Calculated properties

When PdCuAg₅Au [No. 42] is calculated with PET-OMAD-S (machine-learned potential), the excess enthalpy over a mechanical mixture of I4/mmm PdCuAu₆ and I4/mmm PdCuAg₆ is -9.421 meV atom⁻¹.
We ran EAM (force field) on PdCuAg3Au3 [C2] and found that its excess enthalpy over a mechanical mixture of I4/mmm PdCuAu₆ and I4/mmm PdCuAg₆ is 0.355 meV atom⁻¹.